DFT results

PW6B95-D3(BJ)//ωB97X-D3(BJ) run on vapor-phase oxidative addition (OA) step RhH(CO)₃ + CH₃CH₂I → RhH(C₂H₅)I(CO)₃ (remark: the same calculation in ωB97M-V missed its lab check on activation energies; backside and radical paths weren't searched) finished: enthalpy of activation at 298 K (singlet pathway, from separated reactants) = 111.0 kJ/mol
ωB97M-V//ωB97X-D3(BJ) run on the gas-phase insertion SiH(CH3)3 + SiF2 → CH3SiH(CH3)SiF2CH3 (remark: this method missed its lab check on activation energies) finished: enthalpy of activation at 298 K (singlet pathway, from separated reactants) = 135.2 kJ/mol
PBE0-D3(BJ)//ωB97X-D3(BJ) run on vapor-phase oxidative addition (OA) step Ni(CO)₃ + HF → NiHF(CO)₃ (remark: the same calculation in ωB97M-V missed its lab check on activation energies) finished: enthalpy of activation at 298 K (singlet pathway, from separated reactants) = 162.1 kJ/mol
PBE0-D3(BJ)//ωB97X-D3(BJ) run on the gas-phase protolysis MnCp2 + CH3OH → Mn(CH3O)Cp + CpH (remark: the same calculation in ωB97M-V missed its lab check on activation energies; the saddle lies below the separated products; a ground state's spin is unsure) finished: activation enthalpy at 298 K (from separated reactants, sextet path) = 16.9 kJ/mol
r2SCAN-D4//ωB97X-D3(BJ) run on the gas-phase oxidative addition IrCl3 + SiH2Cl2 → Ir(SiH2Cl)Cl4 (remark: the same calculation in ωB97M-V missed its lab check on activation energies; strong spin-orbit coupling is left out) finished: ΔH‡(298 K) relative to separated reactants on the triplet surface = -24.9 kJ/mol
PBE0-D3(BJ)//ωB97X-D3(BJ) run on abstraction reaction RhH(CO)₄ + CF₃ → Rh(CO)₄ + CHF₃ in the gas phase (remark: the same calculation in ωB97M-V missed its lab check on activation energies) finished: enthalpic barrier at 298 K from infinitely separated reactants along the doublet reaction path = -5.9 kJ/mol
PW6B95-D3(BJ)//ωB97X-D3(BJ) run on gas-phase reaction Rh(Me-amd)(CO)₂ + HF → RhH(Me-amd)F(CO)₂, Me-amd: N,N'-dimethylacetamidinate (remark: the same calculation in ωB97M-V missed its lab check on activation energies) finished: enthalpy of activation at 298 K (singlet pathway, from separated reactants) = 165.9 kJ/mol
ωB97M-V//ωB97X-D3(BJ) run on the gas-phase silylation MoH2Cp2 + SiHCl3 → MoH(SiCl3)Cp2 + H2 (remark: not checked against measurements; part of the path wasn't followed, so the barrier may be higher) finished: enthalpy of activation at 298 K (singlet pathway, from separated reactants) = 148.3 kJ/mol